Simulation summary

compound  space group  case  method  largest Si–ligand distance in the first coordination shell [Å]  mean lateral strain ε$_{lat}$ [%]
orthorhombic tridymite (SiO$_2$)  C222$_1$  -2% uniaxial strain along [100]  DFT-PBEsol  1.622  -0.403